First-principles data

Q: What does PBEsol+SOC + Landauer transport give for F at the Σ5 CSL twist boundary on the (001) plane of fcc Ir (Ir-site substitution, solute areal density 2.71 nm⁻²) (remark: the same calculation in r2SCAN missed its lab check on pure metals' clean boundaries; the solute changed the boundary's structure; may not be converged)?
A: The specific resistance added to the clean boundary's is 0.135 fΩ m², the specific resistance is 0.747 fΩ m², the mean electron reflection probability is 59.0 % and the Landauer conductance per area is 0.7890 ×10¹⁵ S/m².

Task: estimate the r2SCAN + Landauer transport result for N at the (310)[001] Σ5 STGB of bcc W (interstitial solute, 3.15×10¹⁴ atoms/cm²) (remark: this method missed its lab check on pure metals' clean boundaries; the solute changed the boundary's structure; may not be converged).
Answer: specific resistance added to the clean boundary's 0.090 fΩ m², specific resistance 1.22 fΩ m², mean electron reflection probability 51.6 % and Landauer conductance per area 0.4212 ×10¹⁵ S/m²

Task: estimate the PBEsol + Landauer transport result for Ag at the Σ5 (310)[001] symmetric tilt grain boundary in bcc Mo (substituting for Mo, 3.19 solute atoms per nm²) (remark: the same calculation in r2SCAN missed its lab check on pure metals' clean boundaries; may not be converged).
Answer: specific resistance added to the clean boundary's 0.406 fΩ m², specific resistance 1.04 fΩ m², mean electron reflection probability 56.9 % and Landauer conductance per area 0.5453 ×10¹⁵ S/m²